## tetragonal TiNbGe (P4/nmm, tetragonal)
r2SCAN results
largest atomic moment: 0.43 μB
magnetisation: 0.00 T
size of the spin polarisation at Fermi level: 0.0 %
lead of parallel spins over the best other order: -17 meV per magnetic atom

## tetragonal Ti4WSi3 (I4/mcm, tetragonal)
r2SCAN results
density: 6.31 g/cm³
energy above competing phases: 14 meV/atom
cohesive energy: 5.81 eV/atom
states at Fermi level: 0.65 per eV per atom

## monoclinic PtI8 (C2/m, monoclinic)
r2SCAN+D4 results
formation energy: -0.06 eV/atom

## hexagonal CaRu3As2 (P6/mmm, hexagonal)
r2SCAN+rVV10 results
formation energy: -0.36 eV/atom

## tetragonal TiVMn3 (P4/nmm, tetragonal)
r2SCAN results
formation energy: -0.14 eV/atom

## trigonal Re2BeSi3 (P3112, trigonal)
r2SCAN results
volume: 12.2 Å³/atom

## hexagonal MoCoP2 (P63/mmc, hexagonal)
r2SCAN results
formation energy: -0.62 eV/atom

## monoclinic V4HO5 (C2, monoclinic)
r2SCAN+U results
formation energy: -2.08 eV/atom

## orthorhombic SrWO4 (Cmcm, orthorhombic)
PBE results
formation energy: -2.64 eV/atom
experiment: SrWO4 (I41/a): formation enthalpy = -393 kcal/mol (298 K)

## cubic Tl3VS4 (I-43m, cubic)
r2SCAN, on the structure from r2SCAN+rVV10, of the electrons alone, at long wavelengths results
refractive index in r2SCAN: 2.731
birefringence in r2SCAN: 0.000

## monoclinic SnO2 (P2/m, monoclinic)
HSE06 results
computed least direct gap: 1.45 eV
density: 6.93 g/cm³
energy above competing phases: 219 meV/atom
experiment: SnO2 (P42/mnm): band gap = 3.6 eV (bulk); SnO2 (tetragonal, P42/mnm): density = 6950 kg/m³ (293 K)

## orthorhombic Cu2SiTe3 (C222, orthorhombic)
r2SCAN results
magnetic moment: 0.00 μB/atom